{"formula": "the gas-phase insertion SiH3N(CH3)2 + SiH2 → CH3N(CH3)SiH2SiH3", "xc": "ωB97X-D3(BJ)", "Hirshfeld charge on the less positive Si at the reaction site in the product [e]": 0.19, "Hirshfeld charge on the more positive Si at the reaction site in the product [e]": 0.26}
{"formula": "bimolecular gas-phase insertion step SiH₂ + SiH₂Cl₂ → SiH₃SiHCl₂", "xc": "ωB97X-D3(BJ)", "Hirshfeld charge on the less positive Si at the reaction site in the product [e]": 0.21, "Hirshfeld charge on the more positive Si at the reaction site in the product [e]": 0.26}
{"formula": "the gas-phase reaction SiCl(CH3)3 + cyclo[OSiH2OSiH2OSiH2] → Si(CH3)3(OSiH2OSiH2OSiH2Cl)", "case": "second reactant: a molecular model of a siloxane ring of three Si; surface modeled: silica", "xc": "ωB97X-D3(BJ)", "Hirshfeld charge on the less positive Si at the reaction site in the product [e]": 0.43, "Hirshfeld charge on the more positive Si at the reaction site in the product [e]": 0.45}
{"formula": "gas-phase reaction SiCl3(CH2CH2CH3) + cyclo[OSiH2OSiH2] → SiCl2(CH2CH2CH3)(OSiH2OSiH2Cl)", "case": "second reactant: a molecular model of a siloxane ring of two Si; surface modeled: silica", "xc": "ωB97X-D3(BJ)", "Hirshfeld charge on the less positive Si at the reaction site in the product [e]": 0.42, "Hirshfeld charge on the more positive Si at the reaction site in the product [e]": 0.43}
{"formula": "bimolecular gas-phase insertion step SiH₂ + SiH₃CH₃ → CH₃SiH₂SiH₃", "xc": "ωB97X-D3(BJ)", "Hirshfeld charge on the less positive Si at the reaction site in the product [e]": 0.19, "Hirshfeld charge on the more positive Si at the reaction site in the product [e]": 0.23}
{"formula": "gas-phase insertion Si(CH3)3(N(CH3)2) + SiF2 → CH3N(CH3)Si(CH3)2SiF2CH3", "xc": "ωB97X-D3(BJ)", "Hirshfeld charge on the less positive Si at the reaction site in the product [e]": 0.32, "Hirshfeld charge on the more positive Si at the reaction site in the product [e]": 0.40}
{"formula": "bimolecular gas-phase insertion step SiCl₂ + SiBr₄ → SiBr₃SiBrCl₂", "xc": "ωB97X-D3(BJ)", "Hirshfeld charge on the less positive Si at the reaction site in the product [e]": 0.18, "Hirshfeld charge on the more positive Si at the reaction site in the product [e]": 0.22}
{"formula": "gas-phase reaction Si(CH3)3(N(CH3)2) + cyclo[OSiH2OSiH2OSiH2] → Si(CH3)3(OSiH2OSiH2OSiH2N(CH3)2)", "case": "second reactant: a molecular model of a siloxane ring of three Si; surface modeled: silica", "xc": "ωB97X-D3(BJ)", "Hirshfeld charge on the less positive Si at the reaction site in the product [e]": 0.43, "Hirshfeld charge on the more positive Si at the reaction site in the product [e]": 0.45}